Simulation summary

Formula	Symmetry	System	Functional	Adsorption energy of H2O [eV]
Ra3(AsO4)2	P-3	(11-20) surface	r2SCAN	-1.23